Simulation summary

Within HSE06 hybrid DFT, ordered CdS0.75Te0.125Se0.125 (Pm, #6) is found to have a computed direct gap E_g,dir of 1.044 eV.
Within GAM, K2RuF6 (P-3m1, #164) is found to have an enthalpy of formation of -2.4 eV per atom.
Within DFT-LDA, KNiRhCl6 (P-31c, #163) (remark: doubtful: it includes the strain energy of another functional's geometry) is found to have an enthalpy of formation of -1.1 eV per atom.
Within SG4, ordered AlGeTe0.5Se0.5 (P2/m, #10) (remark: doubtful: it includes the strain energy of another functional's geometry) is found to have an enthalpy of formation of -0.3 eV per atom.
Sn3WTe2S2Se4 (Pm, #6) was studied in DFT-LDA (remark: doubtful: it includes the strain energy of another functional's geometry), where its enthalpy of formation equals -0.2 eV per atom.
Within HLE17, ordered Hf0.5Zr0.5SiC2 (P3m1, #156) (+4.5% (0001) biaxial strain) is found to have a median photon energy hν for optical transitions of 4.624 eV.
Within SOGGA11, SrRu2Se6 (P-31m, #162) is found to have a bulk modulus B of 77 GPa.
Within r2SCAN meta-GGA, NaCuHgSnTe4 (I-4) is found to have an enthalpy of formation of -0.3 eV per atom.